| crystal | case | method | density of states within about 0.2 eV of the Fermi energy [states/eV per atom] |
|---|---|---|---|
| Pt5Ni | (010) film, about 12 Å thick, with Ir for the outermost Pt | optB86b-vdW | 1.570 |